Computed values

PBE0 gives trigonal Ba<sub>8</sub>RuTa<sub>15</sub>O<sub>48</sub> (P312, trigonal) a mass per unit volume of 6.91 g/cc and a formation energy ΔE<sub>cp</sub> relative to the most competing phases of 3 meV/atom. r²SCAN+rVV10 predicts that RbInO2 (I-42d) has a mass per unit volume of 5.14 g/cc and a cohesive energy of 4.02 eV atom⁻¹. DFT-PBEsol predicts that orthorhombic Na<sub>3</sub>Er<sub>4</sub>CuPd<sub>24</sub>O<sub>32</sub> (Imm2, orthorhombic) has a mass per unit volume of 8.61 g/cc, a formation energy ΔE<sub>cp</sub> relative to the most competing phases of 21 meV/atom and a D(E<sub>F</sub>) of 0.19 per eV per atom. DFT-r2SCAN gives tetragonal LaTh (P4/mmm, tetragonal) a mass per unit volume of 9.15 g/cc, a formation energy ΔE<sub>cp</sub> relative to the most competing phases of 68 meV/atom, a cohesive energy of 4.87 eV atom⁻¹ and a D(E<sub>F</sub>) of 1.66 per eV per atom.